First-principles data

We ran PBE0-D3(BJ)//ωB97X-D3(BJ) on the gas-phase dissociative electron attachment e⁻ + SnCl3(hfac) → SnCl2(hfac)⁻ + Cl (hfac: hexafluoroacetylacetonato) (remark: not checked against measurements) and found that its thermodynamic energy threshold E_thr at 0 K is -0.82 eV.
When the gas-phase EI fragmentation pathway Cr(CO)5(OH2) + e⁻ → [Cr(CO)4(OH2)]⁺ + CO + 2e⁻ is calculated with PBE0-D3(BJ)//ωB97X-D3(BJ) (remark: not checked against measurements; the double hybrid and the other functionals disagree; a ground state's spin is unsure), the thermodynamic energy threshold E_thr at 0 K is 8.44 eV.
When the gas-phase dissociative electron attachment e⁻ + MoCl3(NMe2) → MoCl3⁻ + NMe2 is calculated with CCSD(T)//ωB97X-D3(BJ) (remark: not checked against measurements; a large triples correction), the thermodynamic energy threshold E_thr at 0 K is 0.49 eV.
When the gas-phase dissociative ionization e⁻ + YCl3(thf) → YCl2(thf) + Cl⁺ + 2 e⁻ (thf: tetrahydrofuran) is calculated with r2SCAN-D4//ωB97X-D3(BJ) (remark: not checked against measurements), the thermodynamic energy threshold E_thr at 0 K is 18.66 eV.
We ran CCSD(T)//ωB97X-D3(BJ) on the gas-phase dissociative ionization e⁻ + BMe2Ph → BMePh⁺ + CH3 + 2 e⁻ (remark: not checked against measurements) and found that its thermodynamic energy threshold E_thr at 0 K is 10.20 eV.
When the gas-phase dissociative electron attachment e⁻ + PtCpMe3 → PtCpMe2 + CH3⁻ is calculated with ωB97M-V//ωB97X-D3(BJ) (remark: not checked against measurements), the thermodynamic energy threshold E_thr at 0 K is 2.16 eV.
When the gas-phase dissociative electron attachment e⁻ + BMe2(OSiMe3) → BMe2 + OSiMe3⁻ is calculated with CCSD(T)//ωB97X-D3(BJ) (remark: not checked against measurements), the thermodynamic energy threshold E_thr at 0 K is 3.46 eV.
When the gas-phase dissociative electron attachment e⁻ + SbMe2Ph → SbMe2⁻ + Ph is calculated with B2GP-PLYP-D3(BJ)//ωB97X-D3(BJ) (remark: not checked against measurements), the thermodynamic energy threshold E_thr at 0 K is 2.23 eV.